HSE06@PBE predicts that InGaAlN₃ (#156) has a calculated band gap of 2.3 eV.
LAK gives CoCuIn₂ (#123) (remark: not the ground state) a density of states within about 0.2 eV of the Fermi level of 0.386 states/eV per atom, a mean Fermi velocity of 5.974 10⁵ m/s, a spin polarisation near the Fermi level of -45.94 % and a largest spin moment on one atom of 1.259 μB.